PET-OMat-S (machine-learned potential) gives the rhombohedral NbSiC2(11-20) surface in No. 160 (film 4.8 angstroms in thickness) a surface energy γ of 1.8 J/m^2. SevenNet-0 (machine-learned potential) gives the (11-20) surface of ZrMoN2 in P-6m2 (3.7 Å film) a surface energy γ of 1.0 J/m^2. AM05 gives the (001) surface of bcc Fe in Im-3m (11.2 Å film) a surface energy γ of 3.3 J/m^2. When Fe (bcc, Im-3m) is measured, the mean surface energy is 2.1 J/m². DFT-r2SCAN gives the (11-20) surface of MgGeN2 in R3m (8.0 Å film) a surface energy γ of 1.3 J/m^2. DFT-PBE gives the orthorhombic Ca2AgSi(010) surface in No. 38 (film 5.9 angstroms in thickness) a surface energy γ of 0.7 J/m^2. MACE-MPA-0+D3(BJ) (machine-learned potential) gives the tetragonal Sr2ZrSnO6(100) surface in No. 87 (film 5.8 angstroms in thickness) a surface energy γ of 1.3 J/m^2. DFT-PBE predicts that the (010) surface of orthorhombic Sr2CuO3 (distrontium copper trioxide) in No. 71 (film 4.0 angstroms in thickness) has a surface energy γ of 0.9 J/m^2. PET-OMat-S (machine-learned potential) predicts that the tetragonal NdMn2Si2(100) surface in No. 139 (film 3.9 angstroms in thickness) has a surface energy γ of 1.7 J/m^2. PET-OMat-S (machine-learned potential) predicts that the tetragonal PdPb2(101) surface in No. 140 (film 11.1 angstroms in thickness) has a surface energy γ of 0.5 J/m^2. SCAN predicts that the rhombohedral GaAl4P5(11-20) surface in No. 160 (film 5.8 angstroms in thickness) (remark: doubtful: it includes the strain energy of another functional's geometry) has a surface energy γ of 1.1 J/m^2. MACE-MPA-0 (machine-learned potential) predicts that the monoclinic HfZr2N3(100) surface in No. 11 (film 5.6 angstroms in thickness) has a surface energy γ of 2.3 J/m^2. DFT-PBE gives the orthorhombic MoPt(100) surface in No. 51 (film 4.5 angstroms in thickness) a surface energy γ of 2.1 J/m^2. DFT-PBE predicts that the monoclinic SnGeTe2(010) surface in No. 8 (film 4.3 angstroms in thickness) (remark: doubtful: it includes the strain energy of another functional's geometry) has a surface energy γ of 0.2 J/m^2. DFT-r2SCAN gives the (010) surface of Ta2O5 in Cmmm (12.9 Å film) (remark: doubtful: it includes the strain energy of another functional's geometry) a surface energy γ of 0.8 J/m^2. DFT-PBEsol gives the orthorhombic PbSn(100) surface in No. 51 (film 11.9 angstroms in thickness) a surface energy γ of 0.5 J/m^2. DFT-PBEsol gives the (100) surface of FeB2 in Pnma (9.6 Å film) a surface energy γ of 3.1 J/m^2. DFT-PBEsol predicts that the (110) surface of zinc-blende GaP in F-43m (15.6 Å film) has a surface energy γ of 0.9 J/m^2. Experimentally, the (110) surface of GaP (F-43m) has a surface energy of 1.9 J/m² (zinc-blende, (110) face). DFT (LDA) gives the (10-10) surface of SmTe in P63/mmc (7.6 Å film) a surface energy γ of 0.7 J/m^2. DFT-r2SCAN gives the t-lanthanum orthovanadate(110) surface (film 5.3 angstroms in thickness) a surface energy γ of 0.7 J/m^2. CHGNet 0.3.0+D3(BJ) (machine-learned potential) gives the (10-10) surface of hexagonal HgS (mercury(II) sulfide) in No. 186 (film 7.2 angstroms in thickness) a surface energy γ of 0.3 J/m^2. DFT-PBEsol predicts that the (100) surface of Ta5Nb in P2/m (8.5 Å film) has a surface energy γ of 2.9 J/m^2. WC gives the trigonal CaZn2P2(11-20) surface in No. 164 (film 8.0 angstroms in thickness) (remark: doubtful: it includes the strain energy of another functional's geometry) a surface energy γ of 0.9 J/m^2. DFT-PBE gives the rocksalt stannous selenide(110) surface in No. 225 (film 14.9 angstroms in thickness) (remark: doubtful: it includes the strain energy of another functional's geometry) a surface energy γ of 0.4 J/m^2. DFT-r2SCAN predicts that the (110) surface of NiCuZn2 in Pmmm (4.2 Å film) (remark: doubtful: it includes the strain energy of another functional's geometry) has a surface energy γ of 1.4 J/m^2. PET-OMAD-S (machine-learned potential) gives the trigonal In2NAs(11-20) surface in No. 156 (film 3.9 angstroms in thickness) a surface energy γ of 0.3 J/m^2. revPBE predicts that the tetragonal YTiGe(100) surface in No. 129 (film 10.0 angstroms in thickness) (remark: doubtful: it includes the strain energy of another functional's geometry) has a surface energy γ of 1.6 J/m^2. EAM (force field) gives the rhombohedral AgCu(11-20) surface in No. 166 (film 8.3 angstroms in thickness) a surface energy γ of 1.3 J/m^2. MACE-MPA-0 (machine-learned potential) predicts that the (001) surface of Nb2MnSi6 in C222 (13.1 Å film) has a surface energy γ of 2.0 J/m^2. PBE+D3 gives the (100) surface of orthorhombic CuInSe2 (copper indium selenide) in No. 31 (film 6.2 angstroms in thickness) (remark: doubtful: it includes the strain energy of another functional's geometry) a surface energy γ of 0.6 J/m^2. PBE+D4 gives the (11-20) surface of Li4SSe in R-3m (8.3 Å film) a surface energy γ of 0.6 J/m^2. PBEsol+D3(BJ) predicts that the wurtzite indium monoarsenide(11-20) surface (film 6.4 angstroms in thickness) (remark: doubtful: it includes the strain energy of another functional's geometry) has a surface energy γ of 0.8 J/m^2. When InAs (F-43m) is measured, the surface energy is 0.43 J/m² (single crystal, (110) face, indentation). CHGNet 0.3.0 (machine-learned potential) predicts that the (10-10) surface of PtTe2 in P-3m1 (3.5 Å film) has a surface energy γ of 0.5 J/m^2.